Computed values

SevenNet-0 (machine-learned potential) predicts that Cd₂GeSiO₆ in #146 has a GH of 46.81 GPa, a polycrystalline Young's modulus (Hill) of 127.3 GPa, an elastic stiffness c11 of 286.2 GPa, an elastic stiffness c12 of 136.9 GPa, an elastic stiffness c13 of 85.36 GPa and an elastic stiffness c33 of 210.2 GPa.

DFT-PBEsol gives Mo₂WAl in #10 a density of states within about 0.2 eV of the Fermi energy of 0.702 states/eV per atom and an avg. Fermi velocity vF of 4.079 10⁵ m/s.

DFT-r2SCAN gives PtFeB in #69 a magnetization M of 0.9 μ_B/atom.

revPBE predicts that LiTiSe2 in P-3m1 (on the lattice of LiTiS2) has a computed VBM–CBM gap of 0.0 eV.